Simulation summary

With r2SCAN, we obtain for the (01-12) surface of W3C (R-3c) a surface energy γ of 3.09 J/m2.

Calculations on Al2Tc2HfSc3 (Pn-3m, no. 224) with r2SCAN yield an enthalpy of formation of -0.43 eV/atom.

Calculations on the (101) facet of Be9Ag2S10 (P-4m2, no. 115) with r2SCAN yield a surface energy γ of 0.69 J/m2.

Calculations on wurtzite BeO (P63mc, no. 186) (temperature: 300) with HSE06 yield a maximum directional lattice thermal conductivity κ_lat at room temperature (BTE with HSE06 force constants) of 390.26 W m⁻¹ K⁻¹, an average isotopically pure lattice thermal conductivity at room temperature (BTE, HSE06) of 396.25 W m⁻¹ K⁻¹, a relative contribution of four-phonon processes to the scattering of heat-carrying modes at room temperature, from the Boltzmann transport equation with HSE06 of 4.9 %, a phonon mean free path at 50% cumulative lattice thermal conductivity at room temperature (BTE, HSE06) of 104.6 nm, an a-axis lattice thermal conductivity at room temperature (BTE, HSE06) of 390.26 W m⁻¹ K⁻¹ and a κ_lat along the b axis at room temperature from the phonon Boltzmann equation in HSE06 of 390.26 W m⁻¹ K⁻¹. In experiments on it, the thermal conductivity is 370 W/(m K) (bromellite, in the basal plane).

With perturbation theory (r2SCAN), we obtain for NiBaC2 (P41, no. 76) (temperature: 600, bands: hse06, carriers: holes, doping: 19) an optical dielectric constant (AMSET input) of 10.7.

With HSE06, we obtain for Ti(NH3)2(CH4)F4·H2O (P1, no. 1) a calculated energy band gap of 5.63 eV.

Calculations on TiCaO3 (R3c, no. 161) with r2SCAN yield a net magnetization of 0.00 μ_B/atom.

Calculations on Be3Ni2Si (P-3m1, no. 164) with r2SCAN yield a D_calc of 5.16 g/cc, a ΔE vs. competing phases of 44 meV atom⁻¹, a cohesive energy of 4.56 eV/atom and a D(E_F) of 0.24 per eV per atom.

With r2SCAN+rVV10, we obtain for the (001) surface of CuTeSeBr (P21/c) an ionization potential (IP) of 5.49 eV.

Calculations on GeSiH3 (C2/m, no. 12) with HSE06 yield a calculated energy band gap of 3.21 eV.

Calculations on Ni6CuO12 (I41/amd, no. 141) with r2SCAN yield an enthalpy of formation of -0.92 eV/atom.

Calculations on the (401) facet of CuI (C2/m, no. 12) with r2SCAN+rVV10 yield a surface energy γ of 0.14 J/m2.